First-principles data

* CuFeLa2O6 in P21/c, #14: r²SCAN+U normalized volume derivative of the magnetic moment, (V/M)(dM/dV) 0.21, hydrostatic bulk modulus 165 GPa
* BaMnP2Se8 in P-3, #147: r²SCAN+rVV10 normalized volume derivative of the magnetic moment, (V/M)(dM/dV) 0.66, hydrostatic bulk modulus 34.6 GPa
* CoFeP2Y in I-4m2, #119: r²SCAN normalized volume derivative of the magnetic moment, (V/M)(dM/dV) 2.81, hydrostatic bulk modulus 132 GPa
* GeLa2 in P-62m, #189: r²SCAN normalized volume derivative of the magnetic moment, (V/M)(dM/dV) 0.66, hydrostatic bulk modulus 48.0 GPa